DFT results

crystal  space group  system  functional  remark  result
bare m-HfO2(-111) surface  -  Cl atom (bonded to Ta, and to Hf of the surface; one of 2 alike) of intact adsorbed TaCl5, θ = 0.76 nm⁻²  r2SCAN+rVV10  -  Cl-Ta bond distance 2.50 Å; r(Cl_ads–Hf_surf) 2.68 Å; z coordinate relative to the highest non-hydrogen atom of the slab without adsorbate 1.5 Å
α-quartz SiO2  P3221  vacancy of Si next to interstitial H, net spin 2 μB at charge +1 and 1 μB at charge 0  DFT-r2SCAN  this method missed its lab check  (+/0) CTL above the VBM 1.47 eV; (+/0) CTL below the CBM 5.13 eV